Computed values

crystal & space group & case & theory & remark & result \\
\hline
monoclinic HfO2 & P2_1/c, no. 14 & H(i)-Ca(Hf) complex, net spin 0 μB at charge +1 and 1 μB at charge 0, in a metastable form at charge 0 & hybrid DFT (HSE06) & one charge is never the lowest (negative U) & total mass-weighted distortion ΔQ (+1/0) 6.85 amu^½ Å; maximum atomic displacement between charge states +1 and 0 1.00 Å \\
zinc blende GaAs & - & V(As)-Si(As) complex, net spin 1 μB at charge -1 and 0 μB at charge -2, in a metastable form at charge -1 & hybrid DFT (HSE06) & one charge is never the lowest (negative U); the pair isn't bound at some charges & total mass-weighted distortion ΔQ (-1/-2) 9.93 amu^½ Å; maximum atomic displacement between charge states -1 and -2 0.78 Å \\
4H-SiC & - & Si(C)-Mg(Si) complex, on the hexagonal site of Si and the quasi-cubic site of C, net spin 1 μB at charge +1 and 0 μB at charge 0, in a metastable form at charge 0 & DFT (r2SCAN) & it has rearranged away from the named sites; one charge is never the lowest (negative U) & total mass-weighted distortion ΔQ (+1/0) 2.99 amu^½ Å; maximum atomic displacement between charge states +1 and 0 0.40 Å \\
wurtzite AlN & P63mc & Sr on Al's site, net spin 2 μB at charge +1 and 1 μB at charge 0 & DD-r2SCAN & - & total mass-weighted distortion ΔQ (+1/0) 1.95 amu^½ Å; maximum atomic displacement between charge states +1 and 0 0.15 Å \\